Calculated properties

Al2AsSb (R3m) ([0001] axis strained uniaxially by +2%) was studied in DFT (r2SCAN), where its calculated direct gap Eg,dir equals 0.834 eV.
Al4InN5 (R-3m) (P = 4 GPa) was studied in DFT (LDA), where its atomic volume equals 8.8 Å³ per atom.
NbLu2KO6 (C2/m) was studied in DFT (PBEsol), where its total (electronic + ionic) dielectric constant equals 17.7.
Within hybrid DFT (HSE06), CuMo4Nb3 (I4/mmm) is found to have a calculated electronic band gap of 0.00 eV.